DFT results

F-terminated α-cristobalite SiO₂(101) (4.9 F nm⁻²), etch step (*O)3SiF + H2O(g) → (*O)2SiF(OH) + *OH (H2O breaking the Si-O back bond), periodic slab with a lateral area of 1.63 nm² by HSE06-D3(BJ)//r2SCAN+rVV10 (remark: r2SCAN+rVV10 missed its lab check on barriers) => Ea (from the adsorbed state) 1.30 eV, saddle-point energy relative to the separated-reactant asymptote 1.04 eV, reverse activation energy 0.61 eV, overall activation energy (maximum energy increase from any state to any subsequent state) 1.30 eV
Si(100)-2×1:H, with a single H on every dimer atom, reaction Hf(MeCp)2Me(OMe) → Hf(MeCp)2(OMe)* + Me* (opening one of the surface's Si-Si bonds; Hf(MeCp)2Me(OMe) = methoxo(methyl)bis(methylcyclopentadienyl)hafnium), lateral cell area: 1.18 nm² by r2SCAN+rVV10 (remark: this method missed its lab check on barriers; from a constrained structure, not a true saddle) => activation barrier relative to the adsorbed state 1.38 eV, ΔE‡ relative to the separated reactants 0.70 eV